DFT results

formula & symmetry & system & theory & calculated VBM–CBM gap [eV] \\
\hline
monoclinic HgZnSe$_2$ & C2/m, No. 12 & on the lattice of HgZnTe2 & DFT-HSE06 & 0.56 \\
trigonal TiMo$_2$NbS$_8$ & P3m1, No. 156 & -2% uniaxial strain along [1-100] & DFT (LDA) & 0.00 \\